DFT results

DFT (PBEsol) run on rhombohedral Hf4MoC5 in No. 166, neutral interstitial C, 30-atom cell, from the pure elements finished: formation energy = 4.02 eV
HSE06 hybrid DFT run on Mg4ZnSn3 in P4/mmm, (110) surface, 4.5 Å film finished: work function = 3.92 eV
rVV10 run on 2H-niobium disulfide, substitutional Se on the S site, 1 in 16 (remark: doubtful: the cells may differ in a second way, such as a distortion that only some of them made, so their differences needn't come from the stated change) finished: density of states within about 0.4 eV of the Fermi level = 0.693 states/eV per atom
DFT (PBEsol) run on Ti2NiPd3Si2Ge2 in C2 finished: density of states within about 0.4 eV of the Fermi level = 0.625 states/eV per atom, energy of mixing from TiNi2SiGe and TiPd2SiGe in the I4mm structure = 8.734 meV/atom
MACE-MPA-0 (machine-learned potential) run on CaCu2P2 in P4/nmm finished: elastic constant C44 = 17.56 GPa, Poisson's ratio (Hill average) = 0.366, longitudinal speed of sound in a polycrystal = 4.982 km/s, transverse speed of sound in a polycrystal = 2.293 km/s, elastic Debye temperature = 304.4 K
HSE06 hybrid DFT run on monoclinic Pt3Au2Cu4 in No. 12, (100) facet, 4.0 Å film finished: work function = 4.68 eV
DFT-LDA run on trigonal ScBi3Sb2Te9 in No. 156, substitutional Sn on the Bi site (site 3 of 3), 1 in 9 (remark: doubtful: it includes the strain energy of another functional's geometry) finished: substitution energy = -0.01 eV
PET-OMAD-S (machine-learned potential) run on tetragonal ordered Hf0.75Zr0.25PtPd2 in No. 139 finished: formation energy = -0.97 eV per atom